Calculated properties

When cyclo[CH(SiH2)CHCHCHCH] adsorbed on Sc/Si-terminated ScSi(010) (axes c < a < b) is calculated with rev-vdW-DF2 (remark: this method missed its lab check; the program warned about an electronic state), the formation energy relative to SiH4(g), CH4(g) and H2(g) is 4.07 eV.
We ran scalar-relativistic LDA on an isolated pair of neutral F and Ni atoms (lowest electronic state found, relative to the separate atoms) (remark: not checked against measurements) and found that its V(r = 1.5 Å) is -5.046 eV.
We ran DFT (PBEsol) on C migration by the interstitial mechanism in HfZrO4 (Pc) (an ordered alloy, path: the lowest for long-range travel along one line, charge +4) (remark: a rival form or path lies close; not checked against measurements) and found that its lowest eigenvalue of the saddle-point elastic dipole tensor relative to the orientation-averaged ground state (positive for lattice expansion) is -9.6 eV, its second-largest eigenvalue of the migration dipole tensor P_sad − ⟨P_gs⟩, ground state averaged over its orientations, positive sign for dilation is -7.6 eV and its max. principal value of the migration dipole tensor, transition state minus orientational average of the ground state (> 0 for expansion) is 6.6 eV.
When an adlayer of Cp on Al/Sc-terminated Al3Sc(111) (supercell area of 1.16 nm²) is calculated with rev-vdW-DF2 (remark: the surface itself rearranges), the WF at 3.4 per nm² is 4.09 eV and the mean Bader charge per adsorbate at 3.4 per nm² is -0.62 e.
We ran RPBE//r²SCAN+rVV10 on the reaction aniline → C6H6N* + H* (by C-H scission) on bare Ru(0001) surface (surface cell area 1.01 nm²) (remark: not checked against measurements) and found that its final-state energy with products adsorbed, relative to reactants at infinite separation is -0.47 eV.
We ran rev-vdW-DF2//r²SCAN+rVV10 on W(NtBu)2(NMe2)2 adsorbed on hydroxylated bixbyite Y2O3(111), with 3.1 bridging OH per nm² (coverage 0.52 per nm², intact) (remark: not checked against measurements; a bond of the surface opens) and found that its E_ad (negative values indicate attraction to the surface) is -1.62 eV.
We ran DFT (PBEsol) on polar orthorhombic (Pca21) ZrO2 with Tm on 12.5% of the cation sites and compensating vacancies on 3.12% of the O sites (stress-free, one quasi-random Zr28Tm4O62 cell, single domain, axis 1 the long one and 3 along the polarization as counted from fluorite) (remark: not checked against measurements) and found that its elastic tensor component C11 is 320 GPa, its elastic tensor component C22 is 371 GPa, its elastic tensor component C33 is 362 GPa, its elastic tensor component C23 is 131 GPa, its elastic tensor component C13 is 104 GPa and its elastic tensor component C12 is 137 GPa.
When gaseous CaF2 (name: calcium difluoride) is calculated with binary-encounter-Bethe (BEB) theory on Hartree-Fock orbitals with an ωB97M-V threshold (remark: not checked against measurements), the total electron ionization cross section at 12 eV is 0.00577 Å², the total electron ionization cross section at 15 eV is 0.478 Å², the total electron ionization cross section at 20 eV is 1.59 Å², the total electron ionization cross section at 30 eV is 3.14 Å², the total electron ionization cross section at 50 eV is 4.57 Å² and the total electron ionization cross section at 70 eV is 5.10 Å².
When gaseous WO(OH)2⁺ (doublet, cation of: dihydroxooxotungsten) is calculated with ωB97X-D3(BJ), the E_ZPE is 0.800 eV, the lowest harmonic vibrational frequency is 103 1/cm and the maximum harmonic vibrational wavenumber is 3838 1/cm.
When Cr on Ga's site in InGaZnO4 (P2/m) (Ga and Zn ordered in rows, charge 0, spin 3/2, about Cs symmetry, nucleus: O with 1 Ga at 1.86 Å, 1 Cr at 1.94 Å and 1 Zn at 2.01 Å, 1.94 Å from the atom with the most spin, mean of 2 alike) is calculated with r²SCAN on HSE06 geometries, the ¹⁷O quadrupole coupling constant is 4.53 MHz and the spin-up minus spin-down electron count in the atom's Voronoi cell is 0.043 electrons.
When the reactant complex of the gas-phase reaction HfCp2Cl2 + Si(OH)2(OSiH3)2 → Hf(OSi(OH)(OSiH3)2)CpCl2 + CpH (singlet; second reactant: a molecular model of a geminal silanol; surface modeled: silica) is calculated with r²SCAN-D4//ωB97X-D3(BJ) (remark: not checked against measurements), the 298 K enthalpy referenced to the isolated reactants is -38.7 kJ/mol.
We ran HSE06 ΔSCF on r²SCAN geometries on a C–H defect pair (C_Ge–H_i) in α-Ge (at the measured lattice, charge -1, atom: C with 1 H at 1.10 Å and 3 Ge at 2.05 Å, part of the defect) (remark: such values missed their lab check; one k-point can split like atoms by about 0.3 eV) and found that its C 1s binding energy minus that of carbon substituting for germanium in charge state 0 is -0.77 eV.
When O at an interstitial site in amorphous Ga-Zn oxide (Ga:Zn = 1:2 at. ratio) (site that forms a peroxide in charge state 0, with one O bonded to Ga at 1.89 Å and Zn at 2.03 Å and the other to Zn at 2.05, 2.23 and 2.24 Å) is calculated with DD-PBE0 (remark: a learned potential made the glass; not checked against measurements, and a related check on crystals missed; a single hole may be bound too weakly; one site in one model), the (-1/0) level's depth below the conduction band minimum is 1.76 eV, the (-2/-1) level's depth below the conduction band minimum is 2.02 eV, the acceptor ionization energy (-1/0) is 2.22 eV and the (-2/-1) level relative to the valence band maximum is 1.96 eV.
When the gas-phase reaction PtO2 → PtO + O is calculated with a collision-limit estimate on ωB97M-V//PBE0-D3(BJ) with Lindemann falloff (remark: not checked against measurements), the log k upper limit (base 10, k in s⁻¹) at 300 °C and 100 Pa N2 is -26.7.
We ran r²SCAN+rVV10 on rescaled rev-vdW-DF2 geometries on outward diffusion of B at the Rh(111) surface (1.8 B atoms/nm², from its most stable site 2.15 to 4.3 Å deep to that up to 2.15 Å deep) (remark: not checked against measurements; the slab may have a lower magnetic state) and found that its ZPE-uncorrected overall barrier is 2.67 eV.
When theta-CuAl2 (I4/mcm) (r2SCAN structure) is calculated with PBEsol + Boltzmann transport with a constant relaxation time (remark: the same calculation in r2SCAN missed its lab check on Hall coefficients for a constant mean free path; a component's sign depends on the scattering that is assumed), the ordinary Hall coefficient R_0 at 295 K in a weak field parallel to a (negative for electron-like carriers) is 0.642 ×10⁻¹⁰ m³/C, the ordinary part of the weak-field Hall coefficient at 295 K for H//c (R_H < 0 if electron-like) is -0.169 ×10⁻¹⁰ m³/C and the orientation-averaged normal Hall coefficient at 295 K (low field, negative for n-type conduction) is 0.372 ×10⁻¹⁰ m³/C.
We ran a collision-limit estimate on PBE0-D3(BJ) on the gas-phase reaction AsMe2(NEtMe) → AsMe2 + NEtMe (remark: not checked against measurements) and found that its log10 of an upper bound on the high-pressure rate constant in s⁻¹ at 200 °C is -4.8, its log10 of an upper bound on the high-pressure rate constant in s⁻¹ at 300 °C is -0.5 and its log10 of an upper bound on the high-pressure rate constant in s⁻¹ at 400 °C is 2.5.
When atomic O adsorbed on amorphous Si3N4 with 4.3 NH2 and 4.3 NH per nm² (adsorbate density 0.86 nm^-2) is calculated with ωB97M-V//r²SCAN+rVV10 (remark: not checked against measurements; one small patch, and a learned potential made the glass; the surface is metastable, as it has a lower form; a bond of the surface opens), the E_ad (negative values indicate attraction to the surface) is -3.42 eV and the ΔE_ads relative to ½ O2(g) is -0.75 eV.
When Ru(CO)3* dissociation to Ru(CO)2* + CO* over the Ru/Si-terminated CsCl-type RuSi(110) slab is calculated with r²SCAN+rVV10//rev-vdW-DF2 (remark: this method puts whole depositions too far uphill), the ΔE_rxn (species adsorbed separately) is -0.27 eV.
When the gas-phase reaction Pt(CO)3(NH3) → Pt(CO)2(NH3) + CO is calculated with CCSD(T)//PBE0-D3(BJ) (remark: not checked against measurements), the ΔH_diss(298 K) of the bond is 50.5 kJ/mol.
When gaseous CoClBr2 (name: dibromochlorocobalt) is calculated with ωB97M-V//ωB97X-D3(BJ), the Br(4p) character of the hole left by vertical ionisation is 85 %, the Cl(3p) character of the hole left by vertical ionisation is 14 % and the root-mean-square radius of the orbital emptied on vertical ionisation is 2.4 angstrom.
When the gas-phase ion-pair formation e⁻ + OF → O⁺ + F⁻ + e⁻ is calculated with CCSD(T)//ωB97X-D3(BJ) (remark: not checked against measurements), the thermodynamic threshold energy at 0 K is 12.28 eV.
When a surface Hf atom (bonded to 7 O; 1.6 Å below the adsorbate-free surface's top heavy atom) beside reacted SiMe3Cl (split into C3H9Si (on O) and Cl (on Hf)) on monoclinic HfO2(-111) hydroxylated to 2.3 bridged and 2.3 terminal OH groups/nm² (0.76 nm⁻² coverage) is calculated with HSE06 ΔSCF on r²SCAN+rVV10 geometries (remark: its lab check passed, but had no case like this; its calibration, in a metal, may not carry over; other products may be lower; less sure for a transition metal in a compound), the binding energy E_b of the hafnium 4f7/2 level with respect to the vacuum level of the surface without adsorbates (calibrated to one measured line) is 21.54 eV.
We ran transition-state theory on optB88-vdW//r²SCAN+rVV10 on tricarbonyl(trimethylenemethane)ruthenium adsorbed on a full inhibitor layer of ethanol (bound by EtOH + OH* → C2H5O* + H2O; 5.4 per nm²) on a-Al2O3 (7.2 OH/nm²) (lateral cell area 1.11 nm², under 10 Pa of gas) (remark: not checked against measurements; one patch of a glass that a learned potential made; the slab has a lower form; with estimated vibrations) and found that its log10 of the equilibrium fractional coverage by the intact molecule at 250 °C, ignoring reactions is -7.2.
We ran r²SCAN+rVV10 on r²SCAN geometries on an extra Cu atom in hydrogenated amorphous silicon carbide (SiC:H) with 42% H (charge 0, mean over cells) (remark: not checked against measurements; the glass is a bond-switching model) and found that its migration barrier over 10 Å from the lowest-energy site is 1.83 eV.
When an isolated pair of neutral Kr and Mo atoms (lowest electronic state found, relative to the separate atoms) is calculated with scalar-relativistic MP2 (remark: not checked against measurements), the V(r = 1.6 Å) is 17.76 eV, the V(r = 1.8 Å) is 8.385 eV, the V(r = 2.2 Å) is 2.146 eV, the V(r = 2.4 Å) is 1.049 eV, the V(r = 2.6 Å) is 0.523 eV and the V(r = 2.8 Å) is 0.262 eV.
When AlH(CH3)2* → AlH(CH3)* + CH3* on the Al/Ni-terminated NiAl(110) surface with 12.8 preadsorbed Al atoms/nm² (supercell area of 0.94 nm²) is calculated with harmonic transition-state theory on rev-vdW-DF2 (remark: this method missed its lab check on clean surfaces' barriers; an adsorbed state may be short-lived; the surface itself rearranges), the lg(k_rev/s⁻¹) at 300 °C, site-normalised, unit coverages is 9.8.
When the surface step CH2CH(CH2)O* + O* → CH2CH(CH)O* + OH* on the (321) face of molybdenum is calculated with harmonic transition-state theory on RPBE//rev-vdW-DF2, the log10 k_fwd (s⁻¹ per site, unit coverages) at 200 °C is -9.0, the log10 k_fwd (s⁻¹ per site, unit coverages) at 300 °C is -5.2, the log10 k_fwd (s⁻¹ per site, unit coverages) at 400 °C is -2.5 and the lg(k_rev/s⁻¹) at 300 °C, site-normalised, unit coverages is 1.6.
When nitrogen on the arsenic sublattice at the As-core Lomer dislocation in GaAs (F-43m, cubic) (Burgers vector 1/2⟨110⟩, line along ⟨110⟩, glide plane (001), core structure: 5/7 ring, one defect per 16.0 Å of line) is calculated with DFT (r2SCAN) (remark: the crystal between the cell's cores is strongly sheared), the nearest-neighbor distance of N in bulk, q = 0 is 2.07 angstrom, the Löwdin atomic charge on N in the bulk (q = 0) is -0.71 e and the ΔV_rel (bulk, q = 0) is -29.3 Å3.
When an interstitial Ru atom (Ru_i) in B-Ta2O5 (C2/c, monoclinic) (μ_i = μ_i(pure element) for every species) is calculated with hybrid DFT (HSE06) (remark: not converged with the cell's size; a lower state may be missing; an unsure finite-size correction; a hybrid suits this metal reservoir poorly; not checked against measurements), the E_form at the VBM (q = +6) is -10.61 eV.
When HNMe2 adsorbed on bare TiN(111), ending in Ti (coverage 1.08 per nm², reacted: split into C2H4N (on Ti) and 3 × H (on Ti), 2 C-H and 1 N-H bonds opened) is calculated with vdW-DF2 (remark: the same calculation in r2SCAN+rVV10 missed its lab check; other products may be lower), the adsorption energy of the reacted state relative to the gas-phase molecule (negative if exothermic) is -4.85 eV.
When the reaction O-H* + HfCpCl3 → O-Hf(C5H5)Cl2* + HCl (HfCpCl3 = trichloro(cyclopentadienyl)hafnium) at a full inhibitor layer of (dimethylamino)trimethylsilane (bound by SiMe3(NMe2) + H* → SiC3H9* + C2H7N; 2.8 per nm²) on a-SiO2 (4.1 OH/nm²) (surface cell area 1.45 nm²) is calculated with ωB97M-V//r²SCAN+rVV10 (remark: not checked against measurements; one patch of a glass that a learned potential made; the slab has a lower form), the transition-state energy relative to the separated reactants is 1.37 eV, the activation energy from the adsorbed state is 2.06 eV, the change in transition-state energy on inhibition, inhibited minus uninhibited, most favourable site on each surface is 1.72 eV, the final-state energy with products adsorbed, relative to reactants at infinite separation is 0.85 eV and the reaction energy from the separated reactants to the separated products is 0.69 eV.